Computed values

| crystal | case | theory | remark | C 1s binding-energy shift from the defect-free crystal in the initial-state approximation (average of 3 atoms 2.3 Å from the defect center) [eV] |
|---|---|---|---|---|
| 4H-SiC | (Be_{Si}–S_{C}) defect complex, 4H host, defect charge 0, C site (C–Si 4 × 1.89 Å) and Si site (Si–C 4 × 1.89–1.90 Å) | DFT (r2SCAN) | such values missed their lab check | -0.87 |